First-principles data

Q: What does rSCAN give for orthorhombic TiSiO<sub>4</sub> (Cmmm)?
A: The effective mass of electrons is 0.90 m0.

Q: What does DFT (LDA) give for rhombohedral strontium bismuth titanium oxide (SrBi<sub>2</sub>TiO<sub>6</sub>) (R32)?
A: The effective mass of electrons is 0.84 m0.

Q: What does DFT-PBE give for Na2SnCSiO7 (P21/m)?
A: The effective mass of electrons is 0.61 m0.

Task: estimate the rSCAN result for orthorhombic LuZrNO<sub>2</sub> (Pmma).
Answer: effective mass of electrons 0.40 m0

Q: What does DFT-PBEsol give for monoclinic TiNbNO<sub>3</sub> (P2<sub>1</sub>) (remark: doubtful)?
A: The effective mass of electrons is 1.63 m0.

Task: estimate the SCAN result for tetragonal indium aluminum antimonide (InAlSb<sub>2</sub>) (P-4m2) (shear strain of +4.5% between the [001] and [110] directions).
Answer: effective mass of electrons 0.05 m0

Q: What does DFT (r2SCAN) give for a 2D slab of Sb<sub>2</sub>SeTe<sub>2</sub>?
A: The effective mass of electrons is 0.15 m0.

Q: What does DFT (r2SCAN) give for cubic barium zirconium tin oxide (Ba<sub>2</sub>ZrSnO<sub>6</sub>) (Fm-3m)?
A: The effective mass of electrons is 0.45 m0.

Q: What does LAK give for YScIn2N4 (Pm)?
A: The effective mass of electrons is 0.31 m0.

Task: estimate the DFT-PBE result for cubic SnGe<sub>5</sub>N<sub>8</sub> (F-43m) ([001] axis strained uniaxially by +1.6%).
Answer: effective mass of electrons 0.14 m0

Task: estimate the DFT (LDA) result for monoclinic GeHf<sub>2</sub>N<sub>4</sub> (P2<sub>1</sub>/m) (remark: doubtful).
Answer: effective mass of electrons 0.46 m0

Q: What does DFT-PBEsol give for monoclinic GeSiO<sub>4</sub> (P2)?
A: The effective mass of electrons is 0.50 m0.

Q: What does DFT (r2SCAN) give for a 2D slab of GaGe<sub>2</sub>SbS<sub>5</sub>?
A: The effective mass of electrons is 0.57 m0.

Q: What does GLLB-SC give for tetragonal lithium barium gallium phosphide (LiBaGaP<sub>2</sub>) (I-4m2) ([001] axis strained uniaxially by +2%)?
A: The effective mass of electrons is 0.38 m0.

Q: What does r²SCAN+rVV10 give for orthorhombic lead zirconium titanium oxide (Pb<sub>2</sub>ZrTiO<sub>6</sub>) (Pmm2) ((010) in-plane biaxial strain of -1.2%) (remark: doubtful)?
A: The effective mass of electrons is 1.21 m0.

Task: estimate the DFT-PBEsol result for InAlO3 (R3).
Answer: effective mass of electrons 0.28 m0

Q: What does DFT (r2SCAN) give for KLaTi2O6 (Pmm2) (on the lattice of KLaHf2O6)?
A: The effective mass of electrons is 1.36 m0.

Q: What does DFT (r2SCAN) give for rhombohedral lanthanum lutetium aluminum oxide (LaLuAl<sub>2</sub>O<sub>6</sub>) (R32)?
A: The effective mass of electrons is 1.45 m0.

Q: What does DFT-PBEsol give for orthorhombic lead zirconium tin oxide (Pb<sub>3</sub>ZrSn<sub>2</sub>O<sub>9</sub>) (Cmmm) (in the Pb<sub>3</sub>ZrTi<sub>2</sub>O<sub>9</sub> lattice) (remark: doubtful)?
A: The effective mass of electrons is 0.28 m0.

Q: What does rVV10 give for orthorhombic Ge<sub>3</sub>Si<sub>7</sub> (Imm2)?
A: The effective mass of electrons is 0.25 m0.

Q: What does DFT-PBE give for rhombohedral iridium vanadium oxide (IrVO<sub>3</sub>) (R3c) (remark: not the ground state; doubtful: the gap is so narrow that the bands may be inverted)?
A: The effective mass of electrons is 2.13 m0.

Task: estimate the DFT (r2SCAN) result for tetragonal yttrium oxide (Y<sub>2</sub>O<sub>3</sub>) (P-42<sub>1</sub>c) ((110) in-plane biaxial strain of +0.8%).
Answer: effective mass of electrons 0.53 m0

Q: What does DFT-PBE give for rhombohedral magnesium cadmium tin oxide (MgCdSn<sub>2</sub>O<sub>6</sub>) (R3) ((0001) in-plane biaxial strain of -2%)?
A: The effective mass of electrons is 0.23 m0.

Task: estimate the DFT-PBE result for orthorhombic lithium tantalum niobium oxide (Li<sub>2</sub>TaNbO<sub>6</sub>) (Amm2) ((100) in-plane biaxial strain of +4.5%) (remark: doubtful).
Answer: effective mass of electrons 2.96 m0

Q: What does DFT-PBEsol give for rhombohedral zinc gallium aluminum oxide (Zn<sub>2</sub>GaAl<sub>3</sub>O<sub>8</sub>) (R-3m)?
A: The effective mass of electrons is 0.32 m0.

Q: What does DFT (LDA) give for monoclinic Zn<sub>5</sub>S<sub>3</sub>Se<sub>2</sub> (Cm) (ε = +3% along [001], all other strain components zero)?
A: The effective mass of electrons is 0.11 m0.

Q: What does DFT-PBEsol give for trigonal calcium strontium niobium oxide (Ca<sub>3</sub>SrNb<sub>2</sub>O<sub>9</sub>) (P-3m1)?
A: The effective mass of electrons is 0.72 m0.

Q: What does DFT-PBEsol give for rhombohedral indium aluminum phosphide (In<sub>4</sub>AlP<sub>5</sub>) (R3m) ((10-10) in-plane biaxial strain of +2.4%)?
A: The effective mass of electrons is 0.05 m0.

Task: estimate the DFT-PBEsol result for monoclinic yttrium scandium aluminum nitride (YSc<sub>2</sub>Al<sub>3</sub>N<sub>6</sub>) (Cm).
Answer: effective mass of electrons 0.29 m0

Task: estimate the DFT (LDA) result for orthorhombic SnGeSeTe (Pmn2<sub>1</sub>) (remark: doubtful: the gap is so narrow that the bands may be inverted).
Answer: effective mass of electrons 0.23 m0

Q: What does LAK give for Zn2Te3O8 (C2/c) (+3% biaxial strain in the (001) plane, other dimensions held)?
A: The effective mass of electrons is 1.05 m0.

Q: What does DFT-PBEsol give for BiGaO3 (R3c) (-1.5% biaxial strain in the (0001) plane)?
A: The effective mass of electrons is 0.58 m0.